DFT-r2SCAN predicts that CuSi3 (space group Pmma) has a volume of 17.6 Å³ per atom.
GW (G₀W₀@HSE06) gives Sc4Ge4NO2F27 (space group Pm) (start: HSE06) a theoretical band gap of 5.44 eV.
r2SCAN+rVV10 predicts that Cr2GeTe3 (space group P-31m) has a volume of 25.8 Å³ per atom.
r2SCAN+rVV10 gives CdOI2 (space group P3) a net magnetic moment of 0.00 μB per atom.